Computed values

We ran r²SCAN-D4//PBE0-D3(BJ) on the gas-phase reaction Hf(NMe2)3(NiPr2) → Hf(NHiPr)(NMe2)3 + propene (remark: not checked against measurements) and found that its enthalpy of activation at 298 K (one step) is 270.2 kJ mol⁻¹.
We ran r²SCAN-D4//PBE0-D3(BJ) on the gas-phase reaction SiH3(OEt) → SiH3(OH) + C2H4 (remark: not checked against measurements) and found that its enthalpy of activation at 298 K (one step) is 242.4 kJ mol⁻¹.
When the gas-phase ligand exchange RuCl4 + SiH3N(CH3)2 → Ru(N(CH3)2)Cl3 + SiH3Cl is calculated with ωB97M-V//ωB97X-D3(BJ) (ωB97X-V for some structures) (remark: not checked against measurements; a ground state's spin is unsure), the activation enthalpy ΔH‡ at 298 K for the singlet pathway from isolated reactants is -38.8 kJ mol⁻¹.
We ran PBE0-D3(BJ) on the gas-phase reaction Al(NEtMe)3 + NH3 → Al(NH2)(NEtMe)2 + HNEtMe (remark: not checked against measurements; the saddle lies below the separated products; the reactants first form a complex; the barrier from the reactants' complex may be much higher) and found that its single-step enthalpy barrier at 298 K from separated reactants is -44.9 kJ mol⁻¹ and its ΔS‡ (298 K, 1 bar), one step, relative to separated reactants is -162 J/(mol K).
When the gas-phase reaction SiH3(OCH2CF3) → SiH2 + CF3CH2OH is calculated with PBE0-D3(BJ) (remark: not checked against measurements; the saddle lies below the separated products), the enthalpy of activation at 298 K (one step) is 309.4 kJ mol⁻¹ and the ΔS‡ (298 K, 1 bar), one step is 3 J/(mol K).
We ran r²SCAN-D4//ωB97X-D3(BJ) on the gas-phase abstraction Ni(dmap)2 + H → Ni(CH3N(CH2)CH2CH(CH3)O)(dmap) + H2 (dmap: 1-dimethylamino-2-propoxide) (remark: the same calculation in ωB97M-V missed its lab check on activation energies; spin-contaminated) and found that its enthalpy of the doublet transition state relative to the separated reactants at 298 K is -7.9 kJ mol⁻¹.
We ran ωB97M-V//ωB97X-D3(BJ) on the gas-phase oxidative addition of H2O to Co(CH2CHCH2)(CO)2 to form CoH(CH2CHCH2)(OH)(CO)2 (remark: this method missed its lab check on activation energies) and found that its activation enthalpy ΔH‡ at 298 K for the singlet pathway from isolated reactants is 145.1 kJ mol⁻¹.
When the gas-phase reaction WF6 + SiH3NHSiH3 → W(N(SiH3)2)F5 + HF (second reactant: a molecular model of an imide bridge; surface modeled: silicon nitride) is calculated with CCSD(T)//ωB97X-D3(BJ) (remark: not checked against measurements; its basis overbinds saddles with such heavy atoms, so the barrier is probably too low), the activation enthalpy ΔH‡ at 298 K for the singlet pathway from isolated reactants is 97.9 kJ mol⁻¹.
We ran optB88-vdW//PBE0-D3(BJ) on the gas-phase reaction AlH2(dmap) → AlH(CH3N(CH3)CH2CH(CH2)O) + H2 (dmap: 1-dimethylamino-2-propoxide) (remark: the same calculation in ωB97M-V missed its lab check on main-group barriers) and found that its activation enthalpy at 298 K (one step) is 237.8 kJ mol⁻¹.
When Co(CH2CHCH2)(CO)3 + CH3OH → Co(CH3O)(CO)3 + CH3CHCH2 (gas-phase protonolysis) is calculated with r²SCAN-D4//ωB97X-D3(BJ) (remark: the same calculation in ωB97M-V missed its lab check on activation energies), the activation enthalpy ΔH‡ at 298 K for the singlet pathway from isolated reactants is 82.5 kJ mol⁻¹.
We ran PW6B95-D3(BJ)//ωB97X-D3(BJ) on the abstraction AlH(CH3)2(g) + OH(g) → AlH(CH2)(CH3)(g) + H2O(g) (remark: the same calculation in ωB97M-V missed its lab check on activation energies; the saddle lies below the separated products) and found that its enthalpy of the doublet transition state relative to the separated reactants at 298 K is -104.6 kJ mol⁻¹.
When the gas-phase reaction Al(CH3CH(CH3)O)I2 → Al(CH3)I2 + CH3CHO is calculated with r²SCAN-D4//PBE0-D3(BJ) (remark: the same calculation in ωB97M-V missed its lab check on main-group barriers; the saddle lies below the separated products), the activation enthalpy at 298 K (one step) is 129.6 kJ mol⁻¹.
When the gas-phase silylation Ru(C2H5)Cp(CO)2 + SiH4 → Ru(SiH3)Cp(CO)2 + C2H6 is calculated with ωB97M-V//ωB97X-D3(BJ) (remark: not checked against measurements; part of the path wasn't followed, so the barrier may be higher), the activation enthalpy ΔH‡ at 298 K for the singlet pathway from isolated reactants is 155.8 kJ mol⁻¹.
When the gas-phase oxidative addition WCp2 + CH4 → WH(CH3)Cp2 is calculated with ωB97M-V//ωB97X-D3(BJ) (remark: this method missed its lab check on activation energies; strong spin-orbit coupling is left out), the H(TS) − H(separated reactants) at 298 K on the triplet (S = 1) surface is 168.6 kJ mol⁻¹.
When the gas-phase reaction Al(dmap)Cl2 → AlHCl2 + CH3N(CH3)CH2C(CH3)O (dmap: 1-dimethylamino-2-propoxide) is calculated with RPBE//PBE0-D3(BJ) (remark: the same calculation in ωB97M-V missed its lab check on main-group barriers; the saddle lies below the separated products), the activation enthalpy at 298 K (one step) is 217.4 kJ mol⁻¹.
We ran PW6B95-D3(BJ)//ωB97X-D3(BJ) on the gas-phase reaction MoH2Cp2 + HOSiH2OSiH2OH → MoH(OSiH2OSiH2OH)Cp2 + H2 (second reactant: a molecular model of a pair of neighbouring silanols; surface modeled: silica) (remark: not checked against measurements; a proton relay through the neighboring OH wasn't searched, and can be far lower) and found that its activation enthalpy ΔH‡ at 298 K for the singlet pathway from isolated reactants is 140.0 kJ mol⁻¹.